Computed values

At the PBEsol level, half-Heusler CuMgSb [F-43m] shows a resistivity ρ at 300 K of 18.5 uOhm cm.